Computed values

stibnite (Sb₂S₃), As_Sb center, Wyckoff position 4c, coordinated by 5 S at an average distance of 2.70 Å by HSE (remark: this charge state isn't settled) → nearest-neighbour As–S distance, charge state +2 2.23 Å, As displacement from the ideal lattice site, charge state +2 0.42 Å, nearest-neighbour As–S distance, charge state 0 2.24 Å, As displacement from the ideal lattice site, charge state 0 0.30 Å, nearest-neighbour As–S distance, charge state -2 2.26 Å, As displacement from the ideal lattice site, charge state -2 0.81 Å